- YAg2Al [P63/mmc]: PBEsol resistivity ρ at 300 K 23.2 μΩ-cm